DFT results

In at the Σ13 (510)[001] symmetric tilt grain boundary in fcc Cu, one solute atom per 0.98 nm²; PBEsol (remark: the same calculation in r2SCAN missed its lab check); solute segregation energy to the lowest-energy site from a substitutional site in bulk Cu (negative if bound) -1.22 eV